Computed values

Be2Al2Si2P5N (space group P1) (-3.6% uniaxial strain along [100]) was studied in GGA-PBEsol (remark: doubtful), where its mean electronic relative permittivity equals 10.19 and its long-wavelength refractive index (mean over directions) equals 3.192. Within PET-MAD-S 1.6+D3(BJ) (machine-learned potential), InGa4BSb6 (space group P3m1) is found to have a shear modulus (Hill average) of 30.37 GPa, a Young's modulus (Hill average) of 76.71 GPa, an elastic constant C11 of 95.86 GPa, an elastic constant C12 of 31.54 GPa, an elastic constant C13 of 28.80 GPa and an elastic constant C33 of 117.1 GPa. barium metatantalate (space group Pbam) was studied in N12, where its bulk modulus equals 136 GPa. NaAlSe2 (space group I4/mcm) was studied in PET-OMAD-S (machine-learned potential), where its mean lattice thermal conductivity at 300 K equals 1.658 W/(m K), its lattice thermal conductivity across the c axis at 300 K equals 0.780 W/(m K), its lattice thermal conductivity along the c axis at 300 K equals 3.414 W/(m K) and its mean lattice thermal conductivity at 300 K with a single isotope of each element equals 1.672 W/(m K). Within HSE06, ordered V2Si0.5Sn0.5C (space group P-6m2) is found to have a calculated band gap of 0.00 eV. Ga4PAsSb2 (space group Pmm2) (+1.5% uniaxial strain along [010]) was studied in GGA-PBEsol, where its lowest optical phonon at the zone centre (negative if imaginary) equals 54.65 cm⁻¹. TaV2C2 (space group R-3m) was studied in SevenNet-0 (machine-learned potential), where its elastic constant C44 equals 90.88 GPa, its Poisson's ratio (Hill average) equals 0.335, its longitudinal speed of sound in a polycrystal equals 6.179 km/s, its transverse speed of sound in a polycrystal equals 3.076 km/s and its elastic Debye temperature equals 457.8 K. MoRu (space group P21/m) was studied in GGA-PBEsol, where its density of states within about 0.2 eV of the Fermi level equals 1.058 states/eV per atom, its Drude plasma energy (mean over directions) equals 7.662 eV and its resistivity times mean free path, ρλ (mean over directions) equals 5.105 10⁻¹⁶ Ω m².